Simulation summary

| Compound | Symmetry | System | Theory | Result |
|---|---|---|---|---|
| NbVO5 | Pmn21 | +2.4% biaxial strain in the (001) plane, other dimensions held | DFT-r2SCAN | strain-induced change in total energy 10.99 meV atom⁻¹; average in-plane stress (σxx + σyy)/2 (tensile > 0) 5.167 GPa |
| ordered Sr0.5Ca0.5Bi2O4 | Cm, #8 | -1.2% biaxial strain in the (100) plane | rVV10 | strain-induced change in total energy 1.274 meV atom⁻¹; average in-plane stress (σxx + σyy)/2 (tensile > 0) -0.934 GPa |
| SiC | P4_2/mnm, #136 | -0.8% biaxial strain in the (001) plane | WC | strain-induced change in total energy 2.388 meV atom⁻¹; average in-plane stress (σxx + σyy)/2 (tensile > 0) -3.752 GPa |
| Mg3BN3 | P6_3/mmc, #194 | -1% biaxial strain in the (0001) plane | DFT-r2SCAN | strain-induced change in total energy 2.008 meV atom⁻¹; average in-plane stress (σxx + σyy)/2 (tensile > 0) -2.455 GPa |
| D019 WCo3 | - | -3% uniaxial strain along [0001] | EAM (force field) | strain-induced change in total energy 10.65 meV atom⁻¹; uniaxial stress (+ tensile, − compressive) -9.426 GPa |
| GaS | R-3m, #166 | +1.5% shear strain between [11-20] and [0001] | PET-OMat-S+D3(BJ) (machine-learned potential) | strain-induced change in total energy 0.169 meV atom⁻¹; shear stress 0.161 GPa |
| stannite Ag2ZnSnS4 | - | +1.5% biaxial strain in the (001) plane, other dimensions held | PET-OMAD-S (machine-learned potential) | strain-induced change in total energy 3.919 meV atom⁻¹; average in-plane stress (σxx + σyy)/2 (tensile > 0) 1.811 GPa |
| ZnTiO3 | Cmc2_1, #36 | -1.5% uniaxial strain along [010] | optB86b-vdW | strain-induced change in total energy 1.271 meV atom⁻¹; uniaxial stress (+ tensile, − compressive) -2.328 GPa |
| ordered Cd0.375Hg0.25Zn0.375S | P3m1, #156 | -3% biaxial strain in the (0001) plane, other dimensions held | DFT-PBEsol | strain-induced change in total energy 18.93 meV atom⁻¹; average in-plane stress (σxx + σyy)/2 (tensile > 0) -4.716 GPa |
| CaGaH5 | P21 | +2% biaxial strain in the (001) plane | DFT (LDA) | strain-induced change in total energy 1.929 meV atom⁻¹; average in-plane stress (σxx + σyy)/2 (tensile > 0) 1.874 GPa |
| ordered AlP0.75As0.25 | P-4m2, #115 | -1.6% uniaxial strain along [100] | DFT-PBEsol | strain-induced change in total energy 2.069 meV atom⁻¹; uniaxial stress (+ tensile, − compressive) -1.945 GPa |
| ZnS | P6_3mc, #186 | +1% uniaxial strain along [1-100] | DFT-PBEsol | strain-induced change in total energy 0.595 meV atom⁻¹; uniaxial stress (+ tensile, − compressive) 1.004 GPa |
| w-BN | - | +2.4% uniaxial strain along [11-20] | GFN1-xTB (tight binding) | strain-induced change in total energy 8.802 meV atom⁻¹; uniaxial stress (+ tensile, − compressive) 19.53 GPa |
| Ca2MgPAs | Cmc2_1, #36 | +2.4% biaxial strain in the (010) plane, other dimensions held | WC | strain-induced change in total energy 10.03 meV atom⁻¹; average in-plane stress (σxx + σyy)/2 (tensile > 0) 2.624 GPa |
| HfTeSe | C2/m, #12 | +1.5% biaxial strain in the (100) plane, other dimensions held | r2SCAN+D3(BJ) | strain-induced change in total energy 4.588 meV atom⁻¹; average in-plane stress (σxx + σyy)/2 (tensile > 0) 1.706 GPa |
| LuCoC2 | Amm2, #38 | +0.75% shear strain between [001] and [010] | PET-OMat-S (machine-learned potential) | strain-induced change in total energy 0.290 meV atom⁻¹; shear stress 1.087 GPa |
| ordered Sc0.5In0.5N | R-3m, #166 | -0.75% biaxial strain in the (0001) plane | DFT-r2SCAN | strain-induced change in total energy 2.175 meV atom⁻¹; average in-plane stress (σxx + σyy)/2 (tensile > 0) -3.511 GPa |
| InAl2NAs2 | I-4m2, #119 | +3% biaxial strain in the (001) plane | SevenNet-0 (machine-learned potential) | strain-induced change in total energy 9.780 meV atom⁻¹; average in-plane stress (σxx + σyy)/2 (tensile > 0) 3.014 GPa |
| MgCd2O3 | P-3m1, #164 | +1.5% biaxial strain in the (0001) plane | PET-OMat-S (machine-learned potential) | strain-induced change in total energy 3.778 meV atom⁻¹; average in-plane stress (σxx + σyy)/2 (tensile > 0) 3.234 GPa |
| ordered GaP0.5As0.25Sb0.25 | P3m1, #156 | -2% uniaxial strain along [1-100] | DFT-PBEsol | strain-induced change in total energy 2.649 meV atom⁻¹; uniaxial stress (+ tensile, − compressive) -2.069 GPa |
| Zn5S2Se3 | Imm2 | -2.4% uniaxial strain along [010] | DFT-r2SCAN | strain-induced change in total energy 3.530 meV atom⁻¹; uniaxial stress (+ tensile, − compressive) -2.217 GPa |
| Cd5ZnSSe5 | R3 | +1% biaxial strain in the (0001) plane, other dimensions held | DFT-PBEsol | strain-induced change in total energy 2.032 meV atom⁻¹; average in-plane stress (σxx + σyy)/2 (tensile > 0) 1.204 GPa |
| CsK3H4 | I4/mmm | +2.4% biaxial strain in the (001) plane, other dimensions held | PET-OMat-S+D3(BJ) (machine-learned potential) | strain-induced change in total energy 2.925 meV atom⁻¹; average in-plane stress (σxx + σyy)/2 (tensile > 0) 0.742 GPa |
| ordered In0.8Al0.2P0.8As0.2 | Imm2, #44 | +3% biaxial strain in the (010) plane, other dimensions held | r2SCAN+D3(BJ) | strain-induced change in total energy 22.50 meV atom⁻¹; average in-plane stress (σxx + σyy)/2 (tensile > 0) 4.548 GPa |